Relaxed structures from a DFT study of interstitial H in amorphous Al-Sn-Zn oxide (Al:Sn:Zn = 1:2:4)

They can include metastable forms and reference structures, such as a clean host or a free molecule. Learned potentials proposed many of the starting structures, and made any amorphous part.

A periodic cell (Al10HO95Sn20Zn40, charge +1), relaxed in r2SCAN:
166
Lattice="12.6635 0 0 0 12.6635 0 0 0 12.6635" pbc="T T T"
O 5.775 7.773 0.075
O 11.611 4.297 0.198
Sn 9.662 11.821 0.191
Zn 2.259 8.622 0.469
Zn 3.549 11.821 0.49
Al 10.797 5.823 0.619
O 0.353 2.186 0.847
Zn 6.162 4.106 0.794
O 1.623 4.885 0.89
O 3.106 2.464 0.967
O 4.647 5.279 0.991
Zn 0.268 11.188 1.153
O 1.843 12.272 1.258
Al 9 3.437 1.404
O 9.281 5.169 1.429
Al 6.577 11.179 1.376
O 10.909 8.76 1.549
O 7.884 7.633 1.6
O 11.13 11.814 1.557
O 8.151 11.965 1.619
O 5.07 12.068 1.747
O 10.33 2.404 1.995
O 7.383 3.31 2.026
Zn 0.114 4.242 2.04
Sn 3.238 4.316 2.03
O 1.63 7.648 2.028
O 4.083 8.376 2.111
Sn 1.625 1.369 2.222
O 11.659 6.198 2.218
Sn 5.96 7.937 2.195
Sn 12.476 8.116 2.567
O 6.638 9.849 2.647
Zn 9.326 8.69 2.758
Zn 8.227 5.83 2.987
O 0.357 10.033 2.976
O 1.836 3.266 3.092
O 4.7 3.584 3.196
Al 2.951 7.629 3.215
O 12.573 1.167 3.403
Zn 11.412 11.212 3.413
Al 4.619 12.614 3.384
O 3.094 0.792 3.546
O 3.365 5.927 3.527
Zn 8.768 12.282 3.469
Zn 6.477 2.709 3.582
O 9.652 10.402 3.642
O 6.405 6.545 3.677
Sn 10.926 2.437 3.923
O 12.073 4.114 3.852
O 9.412 7.109 3.901
O 5.909 0.96 4.071
Sn 10.915 5.766 4.145
O 9.484 4.247 4.206
O 12.185 7.497 4.394
Al 6.481 10.19 4.441
O 9.423 1.155 4.527
O 4.878 11.21 4.509
O 2.681 8.739 4.573
Zn 2.801 2.531 4.659
Sn 4.836 4.943 4.688
Zn 1.182 10.294 4.804
O 7.502 11.597 4.827
O 5.356 8.841 4.872
O 6.5 3.887 5.159
O 12.294 11.499 5.153
Zn 0.223 0.629 5.253
Al 3.896 9.838 5.394
Zn 9.391 10.244 5.534
O 7.663 9.207 5.679
O 3.591 3.841 5.799
Zn 8.246 4.34 5.774
Sn 6.518 7.441 5.792
Sn 6.336 0.166 5.893
O 11.49 1.993 5.94
O 2.644 11.046 5.934
O 1.778 1.46 5.961
O 4.834 6.386 6.095
O 11.024 6.031 6.201
O 1.367 6.65 6.214
O 7.976 6.229 6.288
Zn 3.107 7.261 6.287
Sn 12.373 7.783 6.389
O 10.652 8.943 6.425
Zn 3.062 0.148 6.512
Zn 9.475 7.389 6.574
Sn 9.708 1.269 6.692
O 9.844 11.81 6.695
O 4.78 1.02 6.799
Zn 11.664 10.902 6.919
O 7.668 1.123 7.044
O 0.532 9.582 6.957
O 9.361 3.355 7.112
O 3.744 8.983 7.09
Zn 4.398 2.919 7.223
Zn 11.046 4.357 7.239
O 5.888 11.243 7.19
Zn 0.953 2.465 7.357
Zn 7.289 9.92 7.589
Zn 2.26 10.149 7.775
Zn 1.046 5.719 7.854
O 6.535 8.035 7.881
O 0.139 4.044 7.981
O 2.72 2.656 8.411
O 12.453 7.261 8.368
O 0.699 0.935 8.578
O 9.195 7.617 8.554
Zn 4.822 8.581 8.602
O 3.286 12.092 8.564
O 10.274 0.932 8.717
Zn 6.678 1.716 8.664
Al 5.044 11.73 8.68
Zn 9.653 11.731 8.683
O 2.703 5.946 8.813
O 5.312 3.216 8.882
Zn 8.93 4.044 8.987
Al 7.592 7.12 9.018
O 11.61 11.176 9.018
Zn 12.502 9.268 9.076
O 7.393 5.413 9.225
O 8.24 10.572 9.162
O 10.6 4.91 9.318
Zn 10.803 6.8 9.335
O 5.976 0.181 9.649
O 1.77 9.344 9.565
Sn 2.389 0.854 9.726
Sn 2.998 4.175 9.721
O 5.281 10.268 9.695
Sn 11.935 0.412 9.915
O 7.795 2.795 9.882
Zn 12.199 4.024 9.922
Zn 2.515 7.552 9.945
Zn 9.219 9.178 10.111
O 4.472 7.811 10.348
O 11.118 8.548 10.259
Sn 6.307 4.16 10.387
O 7.549 8.018 10.61
Zn 7.138 11.513 10.575
O 12.164 2.323 10.781
O 4.466 4.886 10.84
O 1.114 12.371 10.824
H 4.795 0.075 10.935
O 2.769 2.476 10.926
O 1.225 4.694 10.867
Zn 1.615 10.539 11.097
O 3.939 0.191 11.419
Sn 5.109 9.32 11.494
Zn 7.846 1.772 11.566
O 8.306 12.6 11.593
O 11.008 0.328 11.815
O 2.395 7.071 11.89
O 6.052 2.719 11.95
O 7.07 5.221 12.035
O 9.749 10.018 11.987
Zn 4.317 6.381 12.083
Zn 4.303 2.022 12.201
Al 1.095 5.912 12.209
O 9.823 6.996 12.231
Sn 11.276 8.638 12.233
O 3.334 10.027 12.249
Zn 1.499 3.095 12.271
Sn 7.825 7.011 12.326
O 9.246 2.761 12.435
O 12.283 6.83 12.446
O 6.362 10.604 12.361
O 0.435 9.674 12.508
Sn 11.207 2.281 12.612

A periodic cell (Al10HO95Sn20Zn40, charge +1), relaxed in HSE06:
166
Lattice="12.6635 0 0 0 12.6635 0 0 0 12.6635" pbc="T T T"
O 5.774 7.781 0.065
O 11.606 4.292 0.217
Sn 9.671 11.816 0.196
Zn 2.241 8.614 0.458
Zn 3.544 11.827 0.503
Al 10.793 5.82 0.631
Zn 6.174 4.1 0.767
O 0.342 2.169 0.853
O 1.619 4.879 0.903
O 4.622 5.232 0.948
O 3.096 2.462 0.974
Zn 0.269 11.177 1.163
O 1.837 12.28 1.272
Al 9.009 3.439 1.423
O 9.271 5.172 1.432
Al 6.577 11.184 1.379
O 7.88 7.649 1.57
O 10.932 8.742 1.555
O 11.128 11.805 1.557
O 8.156 11.951 1.617
O 5.073 12.071 1.754
O 10.339 2.414 2.011
O 7.383 3.298 2.007
Sn 3.237 4.308 2.028
O 1.635 7.651 2.037
Zn 0.106 4.239 2.051
O 4.098 8.37 2.105
Sn 1.624 1.374 2.228
O 11.66 6.19 2.225
Sn 5.972 7.961 2.177
Sn 12.485 8.098 2.573
O 6.632 9.855 2.653
Zn 9.341 8.692 2.75
Zn 8.221 5.862 2.978
O 0.355 10.009 2.987
O 1.843 3.265 3.089
O 4.694 3.593 3.19
Al 2.97 7.627 3.203
O 12.582 1.199 3.407
Zn 11.416 11.19 3.417
Al 4.623 12.618 3.391
O 3.099 0.796 3.538
O 3.378 5.923 3.511
Zn 8.756 12.282 3.473
Zn 6.466 2.71 3.565
O 9.65 10.406 3.644
O 6.411 6.596 3.654
Sn 10.925 2.445 3.93
O 12.067 4.116 3.864
O 9.428 7.106 3.887
O 5.917 0.955 4.076
Sn 10.912 5.759 4.142
O 9.498 4.243 4.205
O 12.177 7.486 4.389
Al 6.476 10.195 4.448
O 9.438 1.155 4.528
O 4.875 11.214 4.514
O 2.707 8.725 4.57
Zn 2.8 2.527 4.663
Sn 4.828 4.936 4.684
Zn 1.181 10.292 4.818
O 7.492 11.596 4.835
O 5.36 8.855 4.89
O 6.509 3.922 5.113
O 12.31 11.523 5.144
Zn 0.224 0.659 5.25
Al 3.902 9.84 5.404
Zn 9.38 10.239 5.531
O 7.656 9.207 5.691
O 3.61 3.832 5.797
Zn 8.248 4.345 5.765
Sn 6.511 7.448 5.781
Sn 6.333 0.161 5.898
O 11.476 2.002 5.935
O 2.652 11.037 5.948
O 1.787 1.46 5.98
O 4.832 6.394 6.056
O 11.019 6.027 6.189
O 1.353 6.663 6.211
Zn 3.098 7.279 6.228
O 7.962 6.241 6.264
Sn 12.357 7.779 6.373
O 10.652 8.94 6.411
Zn 3.067 0.141 6.536
Zn 9.469 7.385 6.569
Sn 9.713 1.262 6.68
O 9.855 11.812 6.683
O 4.783 1.021 6.772
O 0.53 9.569 6.896
Zn 11.669 10.9 6.893
O 7.687 1.095 7.031
O 9.358 3.342 7.103
O 3.744 8.971 7.095
Zn 4.414 2.92 7.239
Zn 11.052 4.343 7.227
O 5.886 11.253 7.206
Zn 0.998 2.482 7.382
Zn 7.274 9.917 7.607
Zn 1.028 5.741 7.845
Zn 2.242 10.1 7.754
O 6.531 8.022 7.88
O 0.146 4.051 7.987
O 12.427 7.289 8.346
O 2.751 2.696 8.447
O 9.188 7.616 8.543
O 0.716 0.973 8.621
Zn 4.828 8.577 8.61
O 3.303 12.14 8.592
O 10.298 0.922 8.7
Zn 6.739 1.69 8.675
Al 5.048 11.737 8.699
Zn 9.674 11.72 8.664
O 5.426 3.179 8.823
O 2.652 5.954 8.85
Zn 8.93 4.043 8.975
Al 7.594 7.108 9.01
O 11.631 11.185 9.006
Zn 12.474 9.267 9.076
O 7.395 5.406 9.218
O 8.255 10.572 9.17
O 10.6 4.913 9.3
Zn 10.793 6.803 9.322
O 1.742 9.35 9.556
O 5.993 0.17 9.666
O 5.269 10.265 9.706
Sn 2.391 0.862 9.756
Sn 2.924 4.202 9.757
Sn 11.936 0.42 9.92
O 7.831 2.795 9.909
Zn 12.177 4.009 9.919
Zn 2.493 7.565 9.968
Zn 9.21 9.167 10.127
O 11.109 8.54 10.279
Sn 6.312 4.136 10.355
O 4.451 7.828 10.363
O 7.566 7.993 10.607
Zn 7.151 11.512 10.589
O 12.131 2.32 10.791
O 4.47 4.871 10.771
O 1.107 12.376 10.823
H 4.785 0.088 10.934
O 2.744 2.483 10.937
O 1.197 4.692 10.892
Zn 1.601 10.542 11.094
O 3.934 0.207 11.419
Sn 5.088 9.328 11.505
Zn 7.857 1.776 11.586
O 8.308 12.596 11.625
O 11.003 0.328 11.816
O 6.044 2.724 11.927
O 2.387 7.053 11.899
O 7.046 5.234 12.006
O 9.764 10.017 12.006
Zn 4.333 6.359 12.051
Zn 4.295 2.037 12.2
Al 1.083 5.908 12.235
O 9.819 6.991 12.245
Sn 11.271 8.629 12.245
Zn 1.492 3.097 12.303
Sn 7.825 6.999 12.318
O 3.324 10.031 12.252
O 6.343 10.599 12.37
O 9.259 2.751 12.464
O 12.277 6.83 12.459
O 0.426 9.665 12.507
Sn 11.205 2.279 12.623

A periodic cell (Al10O95Sn20Zn40), relaxed in r2SCAN:
165
Lattice="12.6635 0 0 0 12.6635 0 0 0 12.6635" pbc="T T T"
O 5.77 7.801 0.082
O 11.604 4.29 0.186
Sn 9.637 11.827 0.211
Zn 3.499 11.846 0.493
Al 10.787 5.812 0.609
Zn 2.448 8.524 0.614
O 0.378 2.188 0.799
Zn 6.121 4.075 0.799
O 3.119 2.455 0.872
O 1.62 4.866 0.852
O 4.624 5.307 0.913
Zn 0.22 11.18 1.169
O 1.797 12.241 1.315
Al 9.002 3.42 1.369
O 9.272 5.153 1.43
Al 6.548 11.169 1.41
O 7.863 7.604 1.615
O 10.86 8.737 1.562
O 11.091 11.833 1.584
O 8.123 11.944 1.65
O 5.031 12.029 1.777
O 10.34 2.397 1.967
O 7.393 3.226 1.96
Zn 0.122 4.23 1.994
Sn 3.254 4.299 1.968
O 1.611 7.589 2.08
O 4.037 8.331 2.133
Sn 1.625 1.37 2.196
O 11.645 6.198 2.199
Sn 5.929 7.916 2.19
Sn 12.459 8.122 2.548
O 6.599 9.817 2.672
Zn 9.303 8.672 2.779
O 4.829 3.639 3.01
Zn 8.225 5.837 2.972
O 0.309 10.032 2.972
O 1.882 3.249 3.06
Al 2.913 7.605 3.297
O 12.583 1.192 3.397
Zn 11.385 11.203 3.434
Al 4.578 12.573 3.409
O 3.066 0.776 3.545
Zn 6.496 2.64 3.529
O 3.386 5.905 3.502
Zn 8.739 12.26 3.488
O 6.383 6.523 3.665
O 9.631 10.383 3.659
O 12.105 4.106 3.808
Sn 10.927 2.443 3.897
O 9.416 7.08 3.909
O 5.863 0.934 4.082
Sn 10.941 5.75 4.129
O 9.535 4.211 4.211
O 12.214 7.468 4.38
O 9.433 1.135 4.493
O 2.615 8.831 4.526
Al 6.43 10.162 4.468
O 4.839 11.172 4.539
Sn 4.913 4.948 4.569
Zn 2.769 2.476 4.671
Zn 1.207 10.313 4.779
O 7.46 11.573 4.835
O 5.318 8.794 4.906
O 6.572 3.884 5.043
O 12.321 11.51 5.146
Zn 0.221 0.658 5.252
Al 3.846 9.77 5.447
Zn 9.36 10.215 5.546
O 3.72 3.777 5.622
O 7.63 9.195 5.697
Zn 8.261 4.332 5.759
Sn 6.499 7.428 5.848
Sn 6.285 0.139 5.908
O 11.468 2.009 5.913
O 1.765 1.441 6.019
O 2.647 11.029 6.018
O 4.884 6.278 6.12
O 11.042 6.006 6.185
O 1.406 6.628 6.232
O 7.984 6.223 6.28
Sn 12.414 7.773 6.371
O 10.668 8.922 6.379
Zn 3.035 0.138 6.637
Sn 9.703 1.257 6.649
Zn 9.498 7.368 6.556
Zn 3.183 6.967 6.75
O 9.841 11.796 6.673
O 4.757 1.024 6.824
Zn 11.657 10.886 6.886
O 7.68 1.115 6.971
O 0.512 9.573 6.998
O 9.338 3.344 7.112
O 3.704 8.884 7.131
Zn 4.45 2.986 7.173
Zn 11.026 4.307 7.191
O 5.848 11.219 7.211
Zn 1.051 2.455 7.487
Zn 7.284 9.942 7.612
Zn 2.256 10.13 7.804
Zn 0.96 5.674 7.859
O 6.523 8.039 7.908
O 0.063 4.005 7.995
O 2.732 3.19 8.12
O 12.427 7.256 8.355
O 9.191 7.648 8.529
Zn 6.765 1.752 8.608
Zn 4.839 8.661 8.642
O 3.303 12.049 8.622
O 10.326 0.938 8.674
O 2.679 6.123 8.746
Zn 9.659 11.748 8.667
Al 5.073 11.786 8.735
O 0.893 0.954 8.759
O 5.441 3.22 8.784
Zn 8.945 4.071 8.994
Al 7.605 7.135 9.028
O 11.611 11.194 8.979
Zn 12.472 9.28 9.055
O 7.413 5.433 9.232
O 8.249 10.598 9.169
Zn 10.783 6.822 9.329
O 10.587 4.943 9.357
O 6.112 0.223 9.555
O 1.731 9.373 9.593
Sn 2.957 4.288 9.678
O 5.325 10.304 9.733
Sn 11.952 0.403 9.917
O 7.846 2.811 9.894
Zn 12.163 4.018 9.932
Zn 2.495 7.626 9.98
Sn 2.437 0.568 10.05
Zn 9.205 9.211 10.13
O 11.102 8.568 10.263
Sn 6.315 4.145 10.352
O 4.462 7.867 10.378
O 7.562 8.023 10.617
Zn 7.104 11.575 10.594
O 4.481 4.944 10.726
O 12.163 2.315 10.779
O 2.787 2.474 10.753
O 1.229 4.734 10.827
O 0.956 12.208 10.947
Zn 1.543 10.394 11.228
O 3.803 0.105 11.476
Sn 5.1 9.374 11.526
Zn 7.829 1.786 11.566
O 8.284 12.616 11.638
O 10.978 0.328 11.81
O 6.029 2.731 11.917
O 2.392 7.077 11.9
O 7.038 5.221 12.03
Zn 4.342 6.4 12.012
O 9.727 10.022 12.004
Zn 4.334 1.88 12.075
Zn 1.574 3.054 12.209
Al 1.086 5.921 12.199
O 9.801 6.988 12.237
Sn 11.24 8.626 12.245
Sn 7.804 7.001 12.328
O 3.312 9.984 12.312
O 9.26 2.769 12.402
O 12.259 6.814 12.426
O 6.382 10.601 12.398
Sn 11.211 2.27 12.6
O 0.365 9.619 12.602

A periodic cell (Al10HO95Sn20Zn40, charge -1), relaxed in r2SCAN:
166
Lattice="12.6635 0 0 0 12.6635 0 0 0 12.6635" pbc="T T T"
O 5.673 7.843 0.091
Sn 9.567 11.827 0.206
Zn 12.646 11.905 0.378
Al 10.837 5.788 0.531
Zn 3.398 11.875 0.478
O 0.404 2.04 0.608
Zn 2.607 8.486 0.716
Zn 6.211 4.059 0.788
O 3.152 2.46 0.906
O 1.667 4.847 0.859
O 4.72 5.308 0.925
H 1.091 8.778 1.117
O 1.686 12.314 1.245
O 9.239 5.167 1.278
Al 9.061 3.428 1.393
Al 6.488 11.168 1.39
O 7.795 7.573 1.585
O 10.971 8.725 1.607
O 8.05 11.97 1.633
O 11.018 11.975 1.577
O 4.963 12.023 1.759
O 10.545 2.651 1.958
O 7.456 3.241 1.994
Sn 3.38 4.266 1.967
Sn 1.593 1.437 2.164
O 11.603 6.088 2.177
Sn 5.846 7.867 2.175
O 3.884 8.146 2.186
Sn 12.649 8.127 2.525
O 6.498 9.787 2.617
Zn 0.645 4.946 2.688
O 1.446 6.815 2.749
Zn 8.204 5.857 2.845
Zn 9.424 8.676 2.799
O 4.909 3.551 3.026
O 1.929 3.333 3.08
O 0.392 9.948 3.208
Zn 11.527 11.134 3.275
O 12.63 1.327 3.409
Al 4.53 12.565 3.398
O 3.025 0.79 3.51
Zn 6.572 2.57 3.527
Al 2.905 7.392 3.497
Zn 8.826 12.28 3.451
O 3.568 5.761 3.574
O 9.683 10.426 3.599
O 6.382 6.509 3.657
Sn 11.025 2.578 3.907
O 9.303 7.085 3.868
O 5.804 0.928 4.093
O 9.543 4.24 4.134
O 12.182 4.271 4.136
Sn 10.869 5.833 4.144
O 9.485 1.214 4.422
O 11.982 7.581 4.354
Al 6.424 10.156 4.419
O 4.818 11.154 4.513
Sn 5.011 4.836 4.636
O 2.666 8.703 4.621
Zn 2.787 2.451 4.671
O 7.452 11.581 4.742
O 5.327 8.787 4.882
Zn 1.158 10.303 4.924
O 6.654 3.788 5.077
O 12.252 11.595 5.133
Zn 0.223 0.685 5.247
Al 3.85 9.75 5.441
Zn 9.378 10.229 5.474
O 3.777 3.691 5.665
Zn 8.33 4.356 5.729
O 7.637 9.202 5.654
Sn 6.502 7.418 5.808
Sn 6.293 0.111 5.882
O 11.493 2.045 5.922
O 1.763 1.47 6.035
O 2.666 11.02 6.03
O 4.893 6.257 6.122
O 10.97 6.064 6.226
O 1.351 6.626 6.215
O 7.983 6.223 6.273
Sn 12.359 7.8 6.327
O 10.618 8.979 6.437
Sn 9.716 1.271 6.582
Zn 9.462 7.407 6.623
O 9.778 11.815 6.625
Zn 2.983 0.137 6.678
Zn 3.155 6.978 6.69
Zn 11.624 10.907 6.843
O 4.768 0.929 6.878
O 7.686 1.133 6.907
O 0.522 9.591 6.868
O 9.37 3.36 7.087
O 3.704 8.872 7.128
Zn 4.448 2.886 7.224
Zn 11.066 4.356 7.244
O 5.874 11.197 7.183
Zn 1.017 2.505 7.497
Zn 7.316 9.924 7.57
Zn 2.231 10.083 7.788
Zn 0.894 5.753 7.894
O 6.513 8.048 7.876
O 0.084 4.052 8.103
O 2.755 3.074 8.202
O 12.387 7.352 8.338
O 10.298 0.917 8.618
Zn 6.857 1.753 8.582
O 9.128 7.681 8.557
Zn 4.849 8.701 8.616
Zn 9.626 11.744 8.612
O 3.293 12.076 8.635
O 0.889 0.944 8.715
O 2.652 6.13 8.735
Al 5.074 11.841 8.674
O 5.512 3.183 8.755
Zn 8.909 4.113 8.927
O 11.609 11.194 8.912
Al 7.549 7.15 9.035
Zn 12.417 9.313 9.105
O 8.236 10.591 9.149
O 7.369 5.445 9.205
O 10.54 5.011 9.277
Zn 10.747 6.882 9.333
O 6.14 0.244 9.517
O 1.708 9.35 9.562
Sn 2.887 4.306 9.678
O 5.316 10.348 9.701
Sn 11.934 0.408 9.847
O 7.882 2.843 9.906
Sn 2.432 0.637 10.034
Zn 2.512 7.624 9.998
Zn 12.03 4.154 10.152
Zn 9.14 9.228 10.176
Sn 6.301 4.139 10.327
O 4.469 7.885 10.336
O 11.021 8.592 10.277
O 7.498 8.017 10.64
Zn 7.081 11.569 10.562
O 12.018 2.295 10.654
O 4.463 4.931 10.693
O 2.757 2.523 10.809
O 1.23 4.803 10.843
O 0.971 12.259 10.939
Zn 1.561 10.372 11.203
O 3.792 0.135 11.462
Zn 7.803 1.766 11.537
Sn 5.088 9.402 11.488
O 8.328 12.613 11.535
O 11.087 0.228 11.829
O 6.033 2.728 11.914
O 7.011 5.237 11.989
Zn 4.39 6.38 11.993
O 2.46 7.082 11.952
Zn 4.328 1.888 12.074
O 9.56 9.974 12.098
Al 1.119 5.955 12.241
O 9.83 7.025 12.223
O 12.626 10.092 12.221
Zn 1.595 3.162 12.285
O 11.489 4.362 12.331
Sn 7.841 6.983 12.329
Sn 11.205 8.699 12.27
O 3.308 10.001 12.283
O 6.356 10.641 12.362
Sn 11.234 2.33 12.544
O 9.237 2.572 12.515
O 12.314 6.89 12.461

A periodic cell (Al10HO95Sn20Zn40, charge -1), relaxed in HSE06:
166
Lattice="12.6635 0 0 0 12.6635 0 0 0 12.6635" pbc="T T T"
O 5.651 7.85 0.086
Sn 9.575 11.819 0.205
Zn 12.642 11.908 0.367
Al 10.841 5.784 0.549
Zn 3.394 11.876 0.493
O 0.391 2.022 0.617
Zn 2.593 8.477 0.713
Zn 6.215 4.042 0.762
O 3.138 2.446 0.902
O 1.663 4.836 0.892
O 4.701 5.258 0.895
H 1.068 8.784 1.129
O 9.235 5.166 1.287
O 1.679 12.321 1.257
Al 9.063 3.429 1.404
Al 6.493 11.172 1.387
O 7.783 7.575 1.545
O 10.996 8.726 1.615
O 8.059 11.958 1.627
O 11.018 11.962 1.569
O 4.974 12.029 1.762
O 10.542 2.65 1.97
O 7.454 3.225 1.975
Sn 3.38 4.236 1.955
Sn 5.859 7.899 2.146
Sn 1.588 1.435 2.171
O 11.605 6.091 2.189
O 3.898 8.167 2.178
Sn 12.654 8.121 2.541
O 6.505 9.794 2.619
Zn 0.654 4.943 2.704
Zn 8.19 5.897 2.827
O 1.45 6.827 2.75
Zn 9.46 8.69 2.817
O 4.898 3.545 3.027
O 1.938 3.317 3.079
O 0.418 9.924 3.247
Zn 11.548 11.127 3.272
O 12.63 1.35 3.411
Al 2.936 7.373 3.448
Zn 8.825 12.287 3.449
Al 4.545 12.577 3.398
O 3.035 0.79 3.501
Zn 6.566 2.581 3.52
O 3.567 5.74 3.534
O 6.369 6.559 3.623
O 9.7 10.442 3.609
Sn 11.017 2.589 3.911
O 9.312 7.085 3.854
O 5.824 0.924 4.097
O 9.56 4.237 4.142
O 12.173 4.275 4.134
Sn 10.866 5.831 4.139
O 9.492 1.222 4.429
O 11.971 7.575 4.354
Al 6.439 10.169 4.423
O 4.825 11.163 4.506
Sn 5 4.841 4.619
Zn 2.793 2.449 4.675
O 2.76 8.58 4.693
O 7.457 11.585 4.755
O 5.355 8.824 4.908
O 6.66 3.841 5.032
Zn 1.136 10.349 4.953
O 12.25 11.627 5.139
Zn 0.216 0.723 5.249
Al 3.879 9.777 5.447
Zn 9.369 10.251 5.479
O 3.798 3.689 5.656
Zn 8.334 4.365 5.727
O 7.652 9.2 5.671
Sn 6.495 7.429 5.797
Sn 6.298 0.115 5.888
O 11.477 2.059 5.916
O 1.77 1.471 6.049
O 4.863 6.302 6.049
O 2.667 11.017 6.002
O 10.95 6.072 6.213
O 7.964 6.238 6.25
O 1.307 6.632 6.213
Sn 12.328 7.801 6.324
Zn 3.105 7.163 6.381
O 10.619 8.991 6.429
Sn 9.718 1.276 6.578
Zn 9.445 7.421 6.609
O 9.786 11.834 6.626
Zn 2.997 0.133 6.675
O 4.771 0.937 6.85
O 0.526 9.581 6.831
Zn 11.625 10.909 6.84
O 7.696 1.124 6.902
O 9.371 3.358 7.084
O 3.724 8.922 7.14
Zn 4.448 2.898 7.234
Zn 11.073 4.364 7.24
O 5.874 11.206 7.184
Zn 1.049 2.518 7.523
Zn 7.294 9.914 7.591
Zn 2.218 10.062 7.781
Zn 0.926 5.776 7.896
O 6.509 8.028 7.877
O 0.093 4.069 8.1
O 2.774 3.109 8.222
O 12.364 7.374 8.322
O 9.124 7.675 8.544
O 10.315 0.915 8.612
Zn 6.869 1.732 8.591
Zn 4.843 8.649 8.631
Zn 9.635 11.741 8.605
O 3.298 12.091 8.64
O 0.89 0.959 8.746
O 5.562 3.182 8.727
Al 5.072 11.82 8.684
O 2.588 6.108 8.843
Zn 8.915 4.101 8.928
O 11.617 11.201 8.912
Al 7.556 7.132 9.027
Zn 12.395 9.307 9.12
O 7.375 5.433 9.204
O 8.247 10.585 9.156
O 10.545 5.004 9.279
Zn 10.74 6.878 9.319
O 6.14 0.222 9.514
O 1.685 9.35 9.562
Sn 2.865 4.31 9.715
O 5.31 10.329 9.708
Sn 11.93 0.414 9.853
O 7.89 2.836 9.916
Sn 2.427 0.625 10.046
Zn 2.48 7.622 10.033
Zn 12.037 4.137 10.136
Zn 9.133 9.215 10.195
Sn 6.306 4.123 10.312
O 11.011 8.576 10.299
O 4.442 7.892 10.361
O 7.52 7.98 10.64
Zn 7.084 11.561 10.57
O 11.994 2.288 10.667
O 4.477 4.909 10.674
O 2.751 2.502 10.803
O 1.22 4.75 10.904
O 0.961 12.259 10.935
Zn 1.551 10.373 11.201
O 3.775 0.127 11.466
Zn 7.818 1.767 11.548
Sn 5.062 9.405 11.497
O 8.322 12.603 11.561
O 11.079 0.225 11.823
O 6.03 2.719 11.89
O 7.013 5.232 11.973
Zn 4.389 6.362 11.983
O 2.446 7.057 11.98
Zn 4.32 1.886 12.063
O 9.576 9.971 12.114
O 9.837 7.02 12.245
O 12.623 10.078 12.222
Zn 1.581 3.145 12.292
Al 1.107 5.932 12.275
Sn 7.858 6.954 12.318
Sn 11.21 8.689 12.282
O 3.294 9.999 12.288
O 11.486 4.356 12.361
O 6.336 10.631 12.368
O 9.25 2.566 12.533
O 12.313 6.884 12.473
Sn 11.233 2.336 12.555
